Computed values

Task: estimate the r2SCAN result for Mo6SrSe4S4 in P1.
Answer: bulk modulus 62 GPa